First-principles data

HSEsol predicts that a nanosheet of Pd$_{2}$TeSe$_{3}$ [P2$_{1}$, no. 4] (1 layer) (remark: doubtful) has an electron affinity of 3.8 eV.

vdW-DF-C09 predicts that GeSiO$_{4}$(001) surface [P2$_{1}$, no. 4] (14.1 Å film) has an electron affinity of 5.1 eV.